{"formula": "B in place of one Mo atom in the top plane of the Mo(100) surface", "xc": "rev-vdW-DF2", "remark": "run without spin, though it may be magnetic", "Δz of B from the topmost clean-surface atoms (positive outward) [angstrom]": -0.75, "B off-centering distance [angstrom]": 0.78, "distance between B and the closest Mo atom [angstrom]": 2.28, "Bader charge on B [e]": -0.82, "largest shift in a host atom's position [angstrom]": 0.24}